DFT results

r²SCAN+rVV10 run on cadmium gallium bismuth sulfide (CdGa4Bi4S) [R3m] finished: interband ε2 (3 eV) = 12, interband ε2 (5 eV) = 8.3
r2SCAN meta-GGA run on hafnium zinc germanide (HfZnGe2) [P4/nmm] finished: interband ε2 (3 eV) = 21, interband ε2 (5 eV) = 14
r2SCAN meta-GGA run on Hf4AuAl3 [Pmm2] finished: interband ε2 (0.5 eV) = 53, interband ε2 (0.75 eV) = 37, interband ε2 (1 eV) = 21, interband ε2 (1.25 eV) = 17, interband ε2 (1.5 eV) = 17, interband ε2 (2 eV) = 16
r²SCAN+rVV10 run on barium silver scandium selenide (BaAg2ScSe4) [I222] finished: interband ε2 (0.5 eV) = 8.6, interband ε2 (0.75 eV) = 5.8, interband ε2 (1 eV) = 2.5, interband ε2 (1.25 eV) = 2.5, interband ε2 (1.5 eV) = 3.8, interband ε2 (2 eV) = 1.7
r2SCAN meta-GGA run on intermetallic Mg6PtCu5 [Cmmm] finished: interband ε2 (3 eV) = 5.4, interband ε2 (5 eV) = 4.1
r2SCAN meta-GGA run on intermetallic Sc5NiGa2 [Pbam] finished: interband ε2 (0.5 eV) = 64, interband ε2 (0.75 eV) = 53, interband ε2 (1 eV) = 38, interband ε2 (1.25 eV) = 29, interband ε2 (1.5 eV) = 22, interband ε2 (2 eV) = 14
r2SCAN meta-GGA run on intermetallic Zn5Al7 [Pmm2] finished: interband ε2 (3 eV) = 9.5, interband ε2 (5 eV) = 1.5
r2SCAN meta-GGA run on intermetallic Y4Mg3Ag [P4/mmm] finished: interband ε2 (0.5 eV) = 50, interband ε2 (0.75 eV) = 28, interband ε2 (1 eV) = 22, interband ε2 (1.25 eV) = 18, interband ε2 (1.5 eV) = 18, interband ε2 (2 eV) = 15
r2SCAN meta-GGA run on titanium platinum nitride (Ti3PtN) [I4/mcm] finished: interband ε2 (0.5 eV) = 39, interband ε2 (0.75 eV) = 36, interband ε2 (1 eV) = 32, interband ε2 (1.25 eV) = 32, interband ε2 (1.5 eV) = 28, interband ε2 (2 eV) = 18
r²SCAN+rVV10 run on Y3As2Te [P-3m1] finished: interband ε2 (0.5 eV) = 0.71, interband ε2 (0.75 eV) = 18, interband ε2 (1 eV) = 11, interband ε2 (1.25 eV) = 4.3, interband ε2 (1.5 eV) = 2.8, interband ε2 (2 eV) = 4.3
r2SCAN meta-GGA run on magnesium copper silicide (Mg2CuSi2) [C2/m] finished: interband ε2 (0.5 eV) = 19, interband ε2 (0.75 eV) = 14, interband ε2 (1 eV) = 14, interband ε2 (1.25 eV) = 16, interband ε2 (1.5 eV) = 19, interband ε2 (2 eV) = 19
r²SCAN+rVV10 run on AgSnTeSe [R-3m] finished: interband ε2 (0.5 eV) = 11, interband ε2 (0.75 eV) = 8.8, interband ε2 (1 eV) = 8.2, interband ε2 (1.25 eV) = 5.8, interband ε2 (1.5 eV) = 7.0, interband ε2 (2 eV) = 9.4